DFT results

HSE06 (relaxed in HSE06) gives O2 as a molecular interstitial in an amorphous oxide with cation composition In:Ga = 2:1 (relative to O2 in the gas phase, for EF at the conduction band minimum) (remark: a learned potential made the glass; not checked against measurements, and a related check on crystals missed; without dispersion) a formation energy SD over void-adjacent sites (net charge 0) of 0.63 eV, a formation energy SD over void-adjacent sites (net charge -1) of 0.49 eV and a formation energy SD over void-adjacent sites (net charge -2) of 0.64 eV.

HSE06 hybrid DFT gives the N2 interstitial in amorphous InGaZnO4 with a low mass density of 4.75 g cm⁻³ (relative to N2 in the gas phase, for EF at the conduction band minimum) (remark: a learned potential made the glass; not checked against measurements; without dispersion) a formation energy SD over void-adjacent sites (net charge 0) of 0.05 eV.